Calculated properties

Compound, Symmetry, Functional, Remark, Heat of formation [eV/atom]
KNaPH, P3m1, RPA@r2SCAN, -, -0.42
Nb3TiC2Ge2, P3m1, DFT-r2SCAN, -, -0.69
CoPt2Cu3, Cmcm, DFT (LDA), doubtful: it includes the strain energy of another functional's geometry, -0.01
NiAgIn4, P4/mmm, DFT-r2SCAN, -, -0.12